Simulation summary

CaMgAu<sub>4</sub>In<sub>2</sub> in R-3m, rhombohedral by DFT-HSE06 -> calculated band-gap energy 0.00 eV
MnFe<sub>2</sub>Ni<sub>3</sub> in C2/m, monoclinic by MACE-MPA-0 (machine-learned potential) -> G<sub>VRH</sub> 79.95 GPa, Young's modulus E in the Hill approximation 204.1 GPa, VRH Poisson's ratio 0.277, isotropic aggregate V<sub>P</sub> 5.588 km s⁻¹, v<sub>t</sub> (polycrystal) 3.106 km s⁻¹, Debye temperature Θ<sub>D</sub> from the average sound velocity 457.0 K